- YCoNi3Sn6 (space group Cm, no. 8), -2% biaxial strain parallel to (001): BLYP density of states within about 0.4 eV of the Fermi energy 0.584 states/eV per atom
- HfTa2Pt2S10 (space group C2/m, no. 12): BEEF-vdW density of states within about 0.4 eV of the Fermi energy 0.300 states/eV per atom
- WHfS2Te2 (space group P-3m1, no. 164), under biaxial strain of -1.5% in the (0001) plane, other dimensions fixed: HSE06+D3(BJ) density of states within about 0.4 eV of the Fermi energy 0.331 states/eV per atom
- NiPtAuZn (space group P4/mmm, no. 123), FM state: optPBE-vdW density of states within about 0.4 eV of the Fermi energy 0.952 states/eV per atom, near-EF spin polarization -23.92 %, maximum local spin moment 0.340 μB
- ordered Sr0.5Ca1.5RuGa (space group Cm, no. 8): HSE06 hybrid DFT density of states within about 0.4 eV of the Fermi energy 0.551 states/eV per atom
- MgSc5Mn3Ni3 (space group Imm2): HSE12s density of states within about 0.4 eV of the Fermi energy 0.337 states/eV per atom, near-EF spin polarization 57.34 %, maximum local spin moment 4.483 μB
- Sc4H11F (space group Cm, no. 8): AM05 density of states within about 0.4 eV of the Fermi energy 0.051 states/eV per atom
- CrRu2MgZn (space group Pmmn, no. 59), +1.5% biaxial strain parallel to (100): r2SCAN meta-GGA density of states within about 0.4 eV of the Fermi energy 0.694 states/eV per atom, strain energy 3.961 meV/atom, half-trace of the in-plane stress tensor (compression negative) 2.964 GPa
- TiNbRh6In4 (space group Pmmm, no. 47): GGA-PBEsol (remark: doubtful: it relaxed to a cell whose proportions differ from the given one's by over 8%) density of states within about 0.4 eV of the Fermi energy 0.679 states/eV per atom, E − E(I4/mmm ordering) -1.609 meV/atom
- Fe2Ti3O8 (space group C2/m, no. 12): GGA-PBEsol density of states within about 0.4 eV of the Fermi energy 0.486 states/eV per atom, near-EF spin polarization -96.46 %, maximum local spin moment 3.565 μB
- C4N5S3 (space group P-1, no. 2), at 3 gigapascals: r2SCAN+rVV10 density of states within about 0.4 eV of the Fermi energy 0.149 states/eV per atom
- NbWMo2Si2Ge6 (space group Imm2, no. 44): v2-sregTM density of states within about 0.4 eV of the Fermi energy 0.291 states/eV per atom